According to r2SCAN + Landauer transport, the Mn-doped Σ17(530)[001] symmetric tilt grain boundary in bcc Mo (on Mo sites, solute coverage 1.15 atoms/nm²) (remark: this method missed its lab check on pure metals' clean boundaries; what a magnetic solute adds depends strongly on the functional; the functionals differ on the solute's moment; may not be converged) has a spin-up resistance-area product of 1.65 fΩ m² and a spin-down RA product of 1.60 fΩ m².

According to harmonic transition-state theory on r2SCAN+rVV10//rev-vdW-DF2, the elementary step HCHO* + * → CH$_2$* + O* on Ir(100) (remark: the same calculation in rev-vdW-DF2 missed its lab check on barriers) has a log10 k$_f$(200 °C) in s⁻¹ of 3.5, a log10 k$_f$(300 °C) in s⁻¹ of 5.3, a log10 k$_f$(400 °C) in s⁻¹ of 6.5, a 300 °C reverse rate constant per site at unit coverages, log10(k/s⁻¹) of 3.5 and a log10 of the reaction probability per gas-surface collision at 300 °C of 0.0.

According to r2SCAN + one-dimensional multiphonon theory with HSE06 coupling, the complex formed by phosphorus incorporated on the silicon sublattice and interstitial oxygen in beta-Si$_3$N$_4$ (N↑ − N↓ equivalent to 1 μB at q = 0 and 0 μB at q = -1) (remark: it has rearranged away from the named sites; from an extrapolated curve; other routes probably dominate; near or past the s-wave limit, so it only shows fast capture; such values missed their lab check badly, and real capture can be far faster) has a direct multiphonon hole capture cross-section at 300 K, charge state -1 of 8.5e-14 cm².

According to rev-vdW-DF2//r2SCAN+rVV10, the removal of one surface atom as Rh(g) on clean Rh(100) surface after uptake of 7.0 H atoms/nm² (1.15 nm² supercell) (remark: not checked against measurements; an upper bound) has a removal energy of the most easily removed site found, with surface species providing any ligands of 6.88 eV.

At the PBEsol level, the band of the rock of CH3 bonded to Si (mixed with the rock of CH3 bonded to Si and W; the higher in wavenumber of 2 such; one mode per cell) at the reacting site after the step SiMe3(NMe2) → SiMe3* + NMe2* on bare W(110) (1.1 nm² cell) (remark: not checked against measurements; the product may have lower forms) shows an infrared intensity I$_⊥$ (per cell, field perpendicular to the surface plane) of 0.0 km/mol.

At the r2SCAN molecular dynamics level, the recoil ejection of H from the surface of AlN(10-10) fully terminated with OH on the top Al atoms and H on the top N atoms, one per atom (0.93 nm² slab at 0 K, outermost H with 1 bond to substrate O, launched at 6.419 eV along the outward normal, single run) shows a normal kinetic energy of the H atom at 1.61 fs of 4.59 eV, a normal kinetic energy of the H atom at 3.69 fs of 1.84 eV, a normal kinetic energy of the H atom at 7.36 fs of 0.44 eV, a normal kinetic energy of the H atom at 15.4 fs of 0.19 eV, a normal kinetic energy of the H atom at 23.04 fs of 0.18 eV and a normal kinetic energy of the H atom at 32.24 fs of 0.17 eV.

At the CCSD(T)//ωB97X-D3(BJ) level, gaseous HfCl3(OEt) (name: trichloro(ethoxo)hafnium) (remark: not checked against measurements) shows a vertical ionization energy of 11.32 eV, an adiabatic ionization energy of 10.56 eV, an adiabatic electron affinity (EA_a) of 0.60 eV and a first VDE of the corresponding monoanion of 1.94 eV.

At the r2SCAN+rVV10 level, one Ar atom in Ga$_2$O$_3$ glass (at rest in the deepest energy well of a single cell, centered 1.28 Å from the closest atom of the undisturbed matrix, with a closest contact of 2.69 Å between Ar and O) (remark: a learned potential made the glass; bonds of the glass change) shows a net atomic charge on Ar (Bader) of -0.02 e, a largest atomic displacement u$_{max}$ (glass atoms only) of 1.94 angstrom, an energy cost of deforming the glass of 0.60 eV and a locked-in strain energy following removal of the guest species of 0.28 eV.

According to r²SCAN, the complex formed by barium incorporated on the hafnium sublattice and fluorine incorporated on the oxygen sublattice in monoclinic HfO$_2$ (P2$_1$/c) (3-fold Hf-coordinated O site, mean distance 2.08 Å, total magnetic moment 0 μB for q = +1 and 1 μB for q = 0) (remark: one charge is never the lowest (negative U); such values missed their lab check) has an effective phonon energy ħΩ in charge state +1, along the +1/0 configuration coordinate of 39 meV, a reorganization energy in charge state 0, from the optimized geometry of charge state +1 of 3.70 eV, a dimensionless Huang–Rhys coupling constant S for the defect relaxing in charge state 0 from its charge +1 geometry of 130 and an effective phonon energy ħΩ in charge state 0, along the +1/0 configuration coordinate of 26 meV.

At the r2SCAN+rVV10 level, Pb adatom on free-standing O-doped 1H-MoTe$_2$ monolayer (one upper-face Te replaced by O) (at the saddle point for penetration through the sheet) (remark: the spin state depends on the k-mesh; the saddle is unconfirmed) shows a Hirshfeld-partitioned spin magnetization on Pb of 0.02 Bohr magnetons and a net magnetic moment (spin) of 0.0 Bohr magnetons.

At the RPBE-D3//r2SCAN+rVV10 level, GeH$_4$ adsorbed on GaN(0001) with NH$_2$ on 3/4 of the top Ga atoms and NH$_3$ on the remaining 1/4 (intact molecule, surface coverage 0.95 nm^-2) (remark: not checked against measurements; the slab has an unscreened polarization field) shows a binding energy to the surface (negative if bound) of -0.21 eV.

According to r2SCAN-D4//ωB97X-D3(BJ), gaseous P(iPr)3 (name: triisopropylphosphine) (remark: not checked against measurements) has an adiabatic ionization energy of 6.99 eV.